At the M08-SO level, the point defect Ba_{K} in H1 K1 Na1 P1 in No. 156 (sublattice concentration 1/18) (remark: doubtful) shows a cell spin magnetic moment of 1 Bohr magnetons.
According to TM, the (100) surface of MgAg2GeO4 in I-4 (12.5 Å film) (remark: doubtful: it includes the strain energy of another functional's geometry) has a surface formation energy of 1.0 J/m².
At the PBEsol level, a (100)-oriented dittmarite-type KH2MnPO5 surface (t_film = 5.7 Å) (remark: not the ground state) shows a largest local spin magnetic moment μ_spin of 3.894 Bohr magnetons.
According to PBEsol, the point defect Cd_{Mg} (next to 6 Mg, 4 Sr and 2 Zn) in Mg4 Sr1 Zn1 in No. 51 (sublattice concentration 1/16) has an energy of substitution of -0.3 eV.
According to r2SCAN, the neutral point defect V_{La} (site 3 of 5) in In1 La12 Y3 in No. 123 (pure-element reservoirs, 32-atom supercell) (remark: doubtful: the cells may differ in a second way, such as a distortion that only some of them made, so their differences needn't come from the stated change) has a defect formation energy of 1.2 eV.
According to PBEsol, the point defect Sr_{Y} in La1 O3 Y1 in No. 148 (sublattice concentration 1/6) has a length of lattice vector a of 5.999 Å, a c-axis lattice parameter of 15.33 Å, an average of the 6 shortest interatomic distances from the doping site of 2.484 Å and a relative change in mean atomic volume of 1.595 %.
At the HSE06 level, Mn substituting for Zn in ZnO in F-43m (1 in 27) (remark: doubtful) shows a calculated widest DOS gap near the Fermi level E_F of 1.689 eV. As measured, undoped ZnO (zinc blende, F-43m) has a band gap of 3.27 eV.
At the PBEsol level, a (10-10)-oriented Co2 Ru1 Sc3 Sn3 surface in No. 189 (t_film = 12.8 Å) shows a work function of 4.1 eV.
According to r2SCAN, Ni1 Ru1 Si1 in No. 62 has an average DOS within approximately ±0.4 eV of the Fermi level of 0.772 states/eV per atom.
At the MVS level, a (100) film of YPd2Au8 (about 7 Å thick (on the ordered crystal's own axes)) shows a work function of 4.5 eV.
According to LDA, Ni substituting for Cu in CuInTe2 in I-42d (1 in 10) (remark: doubtful: it includes the strain energy of another functional's geometry) has an energy of substitution of 0.6 eV.
According to PBEsol, Ag3 Pt1 in No. 139 has a stiffness matrix element C13 of 139.9 GPa, a stiffness matrix element C33 of 181.3 GPa, a stiffness matrix element C44 of 69.24 GPa, an isotropic Poisson ratio (VRH) of 0.370, an aggregate compressional wave velocity V_P of 3.978 km/s and an aggregate shear-wave velocity V_S of 1.806 km/s.